DFT results

* amorphous oxide with a metal composition of In:Ga:Zn = 1:2:1, metal atom (of those within 4 Å) whose 1s level changes most at an O vacancy (charge +2): LAK on r²SCAN geometries (remark: such values missed their lab check; a learned potential made the glass; some sites aren't minima in HSE06; some sites include a lasting rearrangement of the glass) ⁷¹Ga nuclear quadrupole coupling constant C_Q (mean absolute value, 16 sites with Ga in that position) 29.0 MHz, magnitude of the weakest ⁷¹Ga NMR quadrupolar coupling C_Q among 16 such Ga sites 9.5 MHz, largest magnitude of the ⁷¹Ga quadrupole coupling constant C_Q over 16 sites where the metal is Ga 55.1 MHz, 1σ spread in the absolute ⁷¹Ga quadrupole coupling constant C_Q across 16 sites where the atom is Ga 13.4 MHz, mean absolute value of the quadrupole coupling C_Q of ⁷¹Ga at the 12 sites bonded to 4 O atoms 28.6 MHz, mean absolute value of the quadrupole coupling C_Q of ⁷¹Ga at the 3 sites bonded to 5 O atoms 21.9 MHz
* amorphous Ga2O3, metal with a share of the trapped electrons at an O vacancy holding one H (charge -1; with two electrons trapped on metals): DFT-r2SCAN (remark: such values missed their lab check; a learned potential made the glass; some sites aren't minima in HSE06; some sites include a lasting rearrangement of the glass) ⁷¹Ga nuclear quadrupole coupling constant C_Q (mean absolute value, 52 sites with Ga in that position) 25.5 MHz, magnitude of the weakest ⁷¹Ga NMR quadrupolar coupling C_Q among 52 such Ga sites 11.5 MHz, largest magnitude of the ⁷¹Ga quadrupole coupling constant C_Q over 52 sites where the metal is Ga 40.6 MHz, 1σ spread in the absolute ⁷¹Ga quadrupole coupling constant C_Q across 52 sites where the atom is Ga 6.3 MHz, mean abs. C_Q(⁷¹Ga), 3 GaO_2H_1 sites 24.5 MHz, mean absolute value of the quadrupole coupling C_Q of ⁷¹Ga at the 37 sites bonded to 3 O atoms 25.8 MHz
* amorphous InGaZnO4 of low density (4.75 g/cm³), metal with a share of the trapped electrons at an O vacancy (charge 0): HSE06 on r²SCAN geometries (remark: such values missed their lab check; a learned potential made the glass; some sites aren't minima in HSE06; some sites include a lasting rearrangement of the glass) ⁷¹Ga nuclear quadrupole coupling constant C_Q (mean absolute value, 18 sites with Ga in that position) 18.9 MHz, magnitude of the weakest ⁷¹Ga NMR quadrupolar coupling C_Q among 18 such Ga sites 10.3 MHz, largest magnitude of the ⁷¹Ga quadrupole coupling constant C_Q over 18 sites where the metal is Ga 28.7 MHz, 1σ spread in the absolute ⁷¹Ga quadrupole coupling constant C_Q across 18 sites where the atom is Ga 6.5 MHz